DFT results

an independent-particle absorption spectrum (r2SCAN, shifted to HSE06's gap) run on Rb6(TeO3)TeF2 in R3m, rhombohedral finished: optical anisotropy Δn (589 nm) = 0.089, refractive index at a wavelength of 589 nm = 1.88, theoretical energy of the absorption threshold above the fundamental gap = 0.07 eV
hybrid DFT (HSE06) run on CrTeCl in I41md, tetragonal finished: theoretical band gap Eg = 1.07 eV
r2SCAN+rVV10 run on InGaSe2 in R3m finished: total magnetic moment per atom = 0.00 μ_B/atom
DFT (r2SCAN) run on LaTe2O5Cl in Amm2, orthorhombic finished: clamped-ion dielectric permittivity ε(∞) = 4.54